Ga4BAs3Sb2 in Cm; r2SCAN meta-GGA; mean atomic volume: 23 Å^3/atom